1. amorphous HfO2 surface with an OH density of 6.7 nm⁻², reaction O-H* + ZrCp(NMe2)3 → O-Zr(C5H5)(NMe2)2* + HNMe2 (ZrCp(NMe2)3 = (cyclopentadienyl)tris(dimethylamido)zirconium) at a full inhibitor layer of (dimethylamino)trimethylsilane (bound by SiMe3(NMe2) + H* → SiC3H9* + C2H7N; 2.5 per nm²), 1.19 nm² cell: HSE06-D3(BJ)//r2SCAN+rVV10 (remark: not checked against measurements; a surface atom is drawn up, over an unknown barrier; an unconfirmed saddle; one patch of a glass that a learned potential made) saddle-point energy relative to the isolated reactants 1.22 eV, activation barrier from the adsorbed state 2.12 eV